Cr4InAlC2 (space group P-6m2), (11-20) surface, 4.3 Å film
functional: MACE-MPA-0 (machine-learned potential)
surface energy γ: 2.14 J m-2

tetragonal CoNbGe₂ (cobalt niobium germanide) (space group P4/nmm, no. 129), (100) face, 12.9 Å thin film
functional: DFT (LDA)
average DOS within approximately ±0.2 eV of the Fermi level: 0.637 states/eV per atom